First-principles data

r2SCAN meta-GGA gives SnGaMg₂ [P4/mmm] an EFG V_zz (Mg) of -0.16 ×10²¹ V/m², an asymmetry parameter of the electric field gradient at Mg of 0.66, a modulus of the magnesium nuclear quadrupole coupling e²Qq/h of 0.785 MHz, a highest-frequency Mg NQR line of 0.220 MHz, an EFG V_zz (Ga) of -3.97 ×10²¹ V/m² and an asymmetry parameter of the electric field gradient at Ga of 0.00.

r²SCAN+rVV10 predicts that HfSc₃K₃Te₈ [R3̄m] has an EFG V_zz (K) of -1.24 ×10²¹ V/m², an asymmetry parameter of the electric field gradient at K of 0.44, a modulus of the potassium nuclear quadrupole coupling e²Qq/h of 1.81 MHz, a highest-frequency K NQR line of 0.933 MHz, an EFG V_zz (Sc) of -0.59 ×10²¹ V/m² and an asymmetry parameter of the electric field gradient at Sc of 0.61.

r2SCAN meta-GGA predicts that Al₄GaRh [I4₁/amd] has an EFG V_zz (Ga) of 1.09 ×10²¹ V/m², an asymmetry parameter of the electric field gradient at Ga of 0.00, a modulus of the gallium nuclear quadrupole coupling e²Qq/h of 4.51 MHz, a highest-frequency Ga NQR line of 2.25 MHz, an EFG V_zz (Al) of -2.10 ×10²¹ V/m² and an asymmetry parameter of the electric field gradient at Al of 0.81.

r²SCAN+U+rVV10 predicts that ordered Cs₁.₅K₀.₅MnCl₄ [P3̄m1] has an EFG V_zz (K) of -1.63 ×10²¹ V/m², an asymmetry parameter of the electric field gradient at K of 0.00, a modulus of the potassium nuclear quadrupole coupling e²Qq/h of 2.38 MHz, a highest-frequency K NQR line of 1.19 MHz, an EFG V_zz (Mn) of -3.58 ×10²¹ V/m² and an asymmetry parameter of the electric field gradient at Mn of 0.00.

r2SCAN meta-GGA gives Zr₂CSb [P6₃/mmc] an EFG V_zz (Zr) of 2.42 ×10²¹ V/m², an asymmetry parameter of the electric field gradient at Zr of 0.00, a modulus of the zirconium nuclear quadrupole coupling e²Qq/h of 10.3 MHz, a highest-frequency Zr NQR line of 3.09 MHz, an EFG V_zz (C) of 0.09 ×10²¹ V/m² and an asymmetry parameter of the electric field gradient at C of 0.00.

r2SCAN meta-GGA predicts that SrY2S4 [Pnma] has an EFG V_zz (Sr) of -0.147 ×10²¹ V/m², an asymmetry parameter of the electric field gradient at Sr of 0.43, a modulus of the strontium nuclear quadrupole coupling e²Qq/h of 1.09 MHz and a highest-frequency Sr NQR line of 0.178 MHz.

r2SCAN meta-GGA predicts that pyrite-type PbO₂ has an EFG V_zz (Pb) of 22.0 ×10²¹ V/m², an asymmetry parameter of the electric field gradient at Pb of 0.00, an EFG V_zz (O) of -12.4 ×10²¹ V/m², an asymmetry parameter of the electric field gradient at O of 0.00, a modulus of the oxygen nuclear quadrupole coupling e²Qq/h of 7.67 MHz and a highest-frequency O NQR line of 2.30 MHz.

r2SCAN meta-GGA gives Ru₃W [P6₃/mmc] an EFG V_zz (W) of -7.41 ×10²¹ V/m², an asymmetry parameter of the electric field gradient at W of 0.00, an EFG V_zz (Ru) of -2.33 ×10²¹ V/m², an asymmetry parameter of the electric field gradient at Ru of 0.41, a modulus of the ruthenium nuclear quadrupole coupling e²Qq/h of 25.9 MHz and a highest-frequency Ru NQR line of 7.53 MHz.

r2SCAN meta-GGA predicts that InIrBaGe [P4/nmm] has an EFG V_zz (Ba) of -13.0 ×10²¹ V/m², an asymmetry parameter of the electric field gradient at Ba of 0.00, a modulus of the barium nuclear quadrupole coupling e²Qq/h of 74.2 MHz, a highest-frequency Ba NQR line of 37.1 MHz, an EFG V_zz (In) of 1.31 ×10²¹ V/m² and an asymmetry parameter of the electric field gradient at In of 0.00.

r2SCAN meta-GGA gives YCaLiS₃ [C2/m] an EFG V_zz (Li) of -0.137 ×10²¹ V/m², an asymmetry parameter of the electric field gradient at Li of 0.40, a modulus of the lithium nuclear quadrupole coupling e²Qq/h of 0.133 MHz, a highest-frequency Li NQR line of 0.068 MHz, an EFG V_zz (Ca) of 1.38 ×10²¹ V/m² and an asymmetry parameter of the electric field gradient at Ca of 0.61.

r2SCAN meta-GGA predicts that ordered Sc₂Ge₀.₇₅Si₀.₂₅Te [R3̄m] has an EFG V_zz (Si) of 0.05 ×10²¹ V/m² and an asymmetry parameter of the electric field gradient at Si of 0.00.

r2SCAN meta-GGA predicts that Al₄AuRhSr₂ [Amm2] has an EFG V_zz (Rh) of 7.89 ×10²¹ V/m² and an asymmetry parameter of the electric field gradient at Rh of 0.20.

r2SCAN meta-GGA gives Mo₃Nb₄Ti [Pmmm] an EFG V_zz (Ti) of -0.60 ×10²¹ V/m², an asymmetry parameter of the electric field gradient at Ti of 0.05, a modulus of the titanium nuclear quadrupole coupling e²Qq/h of 3.59 MHz and a highest-frequency Ti NQR line of 0.770 MHz.

r²SCAN+rVV10 gives NaV5Te8 [Cm] an EFG V_zz (Na) of 0.32 ×10²¹ V/m², an asymmetry parameter of the electric field gradient at Na of 0.61, a modulus of the sodium nuclear quadrupole coupling e²Qq/h of 0.815 MHz and a highest-frequency Na NQR line of 0.432 MHz.

r2SCAN meta-GGA gives UAg₂Tl₂S₄ [C2/m] an EFG V_zz (Tl) of 5.51 ×10²¹ V/m², an asymmetry parameter of the electric field gradient at Tl of 0.89, an EFG V_zz (Ag) of 1.76 ×10²¹ V/m² and an asymmetry parameter of the electric field gradient at Ag of 0.17.

r2SCAN meta-GGA predicts that Ti2MnRh3 [Cmmm] has an EFG V_zz (Ti) of -0.97 ×10²¹ V/m², an asymmetry parameter of the electric field gradient at Ti of 0.84, a modulus of the titanium nuclear quadrupole coupling e²Qq/h of 5.79 MHz, a highest-frequency Ti NQR line of 1.15 MHz, an EFG V_zz (Mn) of 0.83 ×10²¹ V/m² and an asymmetry parameter of the electric field gradient at Mn of 0.04.

r2SCAN meta-GGA gives GaBaN [C2/m] an EFG V_zz (Ba) of -9.91 ×10²¹ V/m², an asymmetry parameter of the electric field gradient at Ba of 0.32, a modulus of the barium nuclear quadrupole coupling e²Qq/h of 56.6 MHz, a highest-frequency Ba NQR line of 28.8 MHz, an EFG V_zz (Ga) of 4.44 ×10²¹ V/m² and an asymmetry parameter of the electric field gradient at Ga of 0.13.

r2SCAN meta-GGA predicts that CdCrSnS4 [Imma] has an EFG V_zz (Sn) of -3.30 ×10²¹ V/m² and an asymmetry parameter of the electric field gradient at Sn of 0.53.

r2SCAN meta-GGA predicts that Pd₅Ti₆Ge [Cmmm] has an EFG V_zz (Ge) of -8.69 ×10²¹ V/m², an asymmetry parameter of the electric field gradient at Ge of 0.15, a modulus of the germanium nuclear quadrupole coupling e²Qq/h of 41.2 MHz and a highest-frequency Ge NQR line of 6.85 MHz.

r2SCAN meta-GGA gives Mg₅Y₄Sr [P4/mmm] an EFG V_zz (Sr) of -4.68 ×10²¹ V/m², an asymmetry parameter of the electric field gradient at Sr of 0.00, a modulus of the strontium nuclear quadrupole coupling e²Qq/h of 34.5 MHz and a highest-frequency Sr NQR line of 5.75 MHz.

r2SCAN meta-GGA predicts that AlCuSr [C2/m] has an EFG V_zz (Sr) of -3.06 ×10²¹ V/m², an asymmetry parameter of the electric field gradient at Sr of 0.02, a modulus of the strontium nuclear quadrupole coupling e²Qq/h of 22.5 MHz, a highest-frequency Sr NQR line of 3.76 MHz, an EFG V_zz (Cu) of 5.90 ×10²¹ V/m² and an asymmetry parameter of the electric field gradient at Cu of 0.74.

r2SCAN meta-GGA predicts that Ga₂NbTi [Amm2] has an EFG V_zz (Ti) of 0.79 ×10²¹ V/m², an asymmetry parameter of the electric field gradient at Ti of 0.53, a modulus of the titanium nuclear quadrupole coupling e²Qq/h of 4.70 MHz, a highest-frequency Ti NQR line of 0.978 MHz, an EFG V_zz (Nb) of 2.34 ×10²¹ V/m² and an asymmetry parameter of the electric field gradient at Nb of 0.21.

r2SCAN meta-GGA predicts that Ga₂Cu₂PdIrTi₂ [P4̄m2] has an EFG V_zz (Ti) of -1.78 ×10²¹ V/m², an asymmetry parameter of the electric field gradient at Ti of 0.85, a modulus of the titanium nuclear quadrupole coupling e²Qq/h of 10.6 MHz, a highest-frequency Ti NQR line of 2.10 MHz, an EFG V_zz (Pd) of -0.63 ×10²¹ V/m² and an asymmetry parameter of the electric field gradient at Pd of 0.00.

r2SCAN meta-GGA gives Sn₂AgMgBa [I4̄m2] an EFG V_zz (Ba) of 3.38 ×10²¹ V/m², an asymmetry parameter of the electric field gradient at Ba of 0.00, a modulus of the barium nuclear quadrupole coupling e²Qq/h of 19.3 MHz, a highest-frequency Ba NQR line of 9.64 MHz, an EFG V_zz (Mg) of -0.78 ×10²¹ V/m² and an asymmetry parameter of the electric field gradient at Mg of 0.00.